First-principles data

Q: What does DFT (r2SCAN) give for vacancy-mediated Ir diffusion in cubic AlSc (Pm-3m, cubic) (on Sc's site, paired with a vacancy of Sc)?
A: The m_Ir at the TS is 0 μB, the saddle-point relaxation volume is -9.5 Å³, the nearest iridium-aluminum distance at the transition state is 2.41 angstrom and the nearest iridium-scandium distance at the transition state is 2.68 angstrom.